Simulation summary

According to HSE, LaAgF4 in P4/mmm, #123 has a lattice constant a of 4.075 Å, a lattice constant c of 5.900 Å, a density of 5.470 g/cm³, a mean distance to the nearest neighbour of 2.461 Å and a shortest distance between two atoms of 2.432 Å.

According to r²SCAN, O substituting for F (3-fold site) in KMnF3 in Pnma (4.17% O) (remark: not the ground state) has a lattice constant a of 5.838 Å, a lattice constant b of 8.382 Å, a lattice constant c of 5.837 Å, a mean distance from the doped site to its 2 nearest neighbours of 1.892 Å and a change in volume per atom of -1.951 %.

According to rVV10, Hf3TiS5Se3 in Cm has a lattice constant a of 12.69 Å, a lattice constant b of 7.332 Å, a lattice constant c of 5.968 Å, a density of 5.865 g/cm³, a mean distance to the nearest neighbour of 2.540 Å and a β of the conventional cell of 90.09 °.

According to HSE, Rh_Y in zircon-type YVO4 (1/6 substitution) has a lattice constant a of 7.105 Å, a lattice constant c of 6.219 Å, a mean distance from the doped site to its 8 nearest neighbours of 2.318 Å and a change in volume per atom of -1.195 %.

At the r²SCAN level, Zn_Ga in NaCl-type GaTe (1/27 substitution) shows a lattice constant a of 5.862 Å, a mean distance from the doped site to its 6 nearest neighbours of 2.897 Å and a change in volume per atom of -0.322 %.

At the r2SCAN+D3(BJ) level, Br substituting for Se (site 5 of 5) in Hf4S2Se5Te in Pm (1 in 10) shows a lattice constant a of 6.477 Å, a lattice constant b of 3.731 Å, a lattice constant c of 12.65 Å, a mean distance from the doped site to its 3 nearest neighbours of 2.785 Å and a change in volume per atom of -0.268 %.

At the r²SCAN level, Ta_Zr in Hf3Zr2CN4 in I4/mmm, #139 (1/10 substitution) shows a lattice constant a of 3.227 Å, a lattice constant c of 22.84 Å, a mean distance from the doped site to its 6 nearest neighbours of 2.241 Å and a change in volume per atom of -0.572 %.

At the r²SCAN level, K4AgAuP2 in C2/m, #12 shows a lattice constant a of 7.601 Å, a lattice constant b of 9.790 Å and a lattice constant c of 5.999 Å.

At the r²SCAN level, LiBa2AgP2 in P-6m2, #187 shows a lattice constant a of 4.507 Å and a lattice constant c of 8.839 Å.

According to r²SCAN, CsPb2Cl5 in Immm has a lattice constant a of 4.366 Å, a lattice constant b of 7.432 Å and a lattice constant c of 15.44 Å.

According to r²SCAN, Sb_Te in ordered HgS0.5Te0.5 in P-4m2, #115 (1/8 substitution) has a lattice constant a of 4.430 Å, a lattice constant c of 6.238 Å, a mean distance from the doped site to its 4 nearest neighbours of 2.709 Å and a change in volume per atom of -0.265 %.

According to r²SCAN, PdNi2Si3 in P4mm has a lattice constant a of 3.200 Å and a lattice constant c of 14.46 Å.

At the r2SCAN+D3(BJ) level, Bi substituting for Te in Pt3TeSSe4 in P3m1 (1 in 4) shows a lattice constant a of 3.764 Å, a lattice constant c of 15.40 Å, a mean distance from the doped site to its 3 nearest neighbours of 2.717 Å and a change in volume per atom of -0.751 %.

At the r²SCAN level, BaHfAs2O8 in C2/m shows a lattice constant a of 8.595 Å, a lattice constant b of 5.570 Å and a lattice constant c of 7.956 Å.

According to GGA-PBEsol, a (001)-cut slab of Ni5GeAs2 (approximately 11 Å thick, indexed in the unit cell of the ordered structure) has a lattice constant a of 3.581 Å, a lattice constant b of 4.962 Å, a mean distance to the nearest neighbour of 2.363 Å and a height between the outermost atoms of 10.21 Å.

According to r²SCAN, Sn_In (site 1 of 3) in In5GaSb6 in Pmm2, #25 (1/20 substitution) has a lattice constant a of 4.586 Å, a lattice constant b of 13.84 Å, a lattice constant c of 6.492 Å, a mean distance from the doped site to its 4 nearest neighbours of 2.864 Å and a change in volume per atom of 0.602 %.